DFT results

Task: estimate the PET-MAD-S 1.6 (machine-learned potential) result for Li<sub>4</sub>AgCu in Amm2 (remark: doubtful: the cell and its end members may not have kept one structure).
Answer: formation energy referenced to the Amm2 phases of Ag<sub>5</sub>Cu and Li<sub>5</sub>Cu -92.54 meV/atom

Q: What does r²SCAN+SOC give for Li3Ag2Cu in Amm2 (remark: doubtful: it includes the strain energy of another functional's geometry)?
A: The formation energy referenced to the Amm2 phases of Ag<sub>5</sub>Cu and Li<sub>5</sub>Cu is -122.7 meV/atom.